According to PBE, monoclinic hafnium oxide [P2₁/c] (remark: doubtful) has an orientationally averaged effective hole mass (harmonic average) of 2.381 mₑ.